{"compound": "hydrogen transfer to the surface (CH2* → CH* + H*) on Si-terminated TaSi2(10-12) with an initial Si adatom density of 15.7 nm⁻²", "system": "1.53 nm² of surface per periodic cell", "method": "optB88-vdW//rev-vdW-DF2", "remark": "the same calculation in rev-vdW-DF2 missed its lab check on clean surfaces' barriers; the surface itself rearranges; the layer rearranges into a higher form than its reference, and a lower one may exist; an adsorbed state may be short-lived; the layer has a lower arrangement that the search missed; the barrier may be too high, as the path starts above the reactants' lowest state; the layer is metastable; only an estimate, as no saddle converged", "reverse activation energy relative to the separately adsorbed products [eV]": 1.70}
{"compound": "Ir(111)-(2×2) with 0.25 ML of O in fcc sites", "system": "Cl atom (bonded to Si, and to Ir of the surface) of intact adsorbed SiH3Cl, coverage = 0.98/nm2", "method": "r²SCAN ΔSCF on r²SCAN+rVV10 geometries", "remark": "not checked against measurements; at best metastable, as a reacted form is lower", "Cl 2p3/2 BE shift (after adding the work function of the surface without adsorbates, reference: Cl attached to Si in SiH3Cl vapor) [eV]": -0.93, "Cl 2p3/2 BE shift, initial-state part (adsorbate-free surface WF added, reference: Cl bonded to Si in gas-phase SiH3Cl) [eV]": 1.87, "Cl 2p3/2 BE shift due to final-state effects, referenced to Cl bound to Si in SiH3Cl vapor (WF of the adsorbate-free surface added to the BE) [eV]": -2.80}
{"compound": "amorphous gallium zinc oxide with an atomic Ga:Zn ratio of 5:1", "system": "O atom (bonded to 2 Ga and 1 Zn at 1.81 to 1.92 Å), non-defective cell, melt-quench realization 7", "method": "r²SCAN with semicore states", "remark": "such values missed their lab check; a learned potential made the glass", "¹⁷O quadrupolar coupling constant C_Q [MHz]": 6.86}
{"compound": "amorphous indium gallium oxide with an atomic In:Ga ratio of 3:1", "system": "O atom (bonded to 4 In; 2.99 Å from the defect) at an O vacancy (charge +2; the missing O was bonded to 4 In; nearest metals In at 2.2 Å, In at 2.4 Å, In at 2.7 Å, In at 2.7 Å and In at 3.3 Å)", "method": "HSE06 on r²SCAN geometries", "remark": "such values missed their lab check; a learned potential made the glass; includes a lasting rearrangement of the glass", "¹⁷O quadrupolar coupling constant C_Q [MHz]": -3.94}
{"compound": "zinc-blende BN", "system": "nearest-neighbor H_{i}–H_{i} pair, charge +1, spin 1/2, about C3v symmetry, nucleus: N with 4 B at 1.56 to 1.61 Å and 1 H at 1.68 Å, 1.68 Å from the atom with the most spin, mean of 3 alike", "method": "HSE", "remark": "this charge is never the stable one", "site-projected net spin of p character (PAW sphere) [electrons]": 0.045}
{"compound": "Mg_Ga defect near the interface between amorphous Al2O3 and the amorphous InGaZnO4 beneath it", "system": "distance to interface 2 = 0.2 Å, in a-InGaZnO4, O coordination number 5", "method": "HISS", "remark": "one site in one model; a metastable level in HSE06; involves a charge at which the stack's own anions bond to each other; the same calculation in HSE06 missed its lab check", "Fermi level above the amorphous InGaZnO4 VBM at which charge states +1 and 0 have equal formation energy [eV]": 2.53}
{"compound": "Br-modified Al(110) (17.8 Br nm⁻² added to the bare surface)", "system": "recoil ejection of Br from the surface, kick along the outward normal to the Br atom, which has 1 Br-Al bond to the surface and is outermost, 0.90 nm² cell at 0 K, one trajectory after a recoil of 5.424 eV, the departing fragment being the kicked atoms with any ligands that hung on them, less any that have broken away", "method": "r²SCAN molecular dynamics", "maximum backward pull on the departing fragment [eV/Å]": 2.17, "Δz of the departing fragment at the maximum restoring force [Å]": 1.52}
{"compound": "orthorhombic Si2N2O", "space_group": "No. 36", "system": "point defect Sb_{Si}, M_tot = 0 μ_B at q = +1, M_tot = 1 μ_B at q = 0", "method": "r²SCAN", "remark": "such energies were too low in their lab check", "E_em^vert (e⁻ capture, initial q = +1) [eV]": 1.60, "optical ionization energy (vertical) for electron detrapping from charge 0 [eV]": 4.87, "vertical emission energy for radiative hole capture at charge state 0 [eV]": 0.76, "vertical excitation energy from the VBM to the defect level, initial charge state +1 [eV]": 4.03}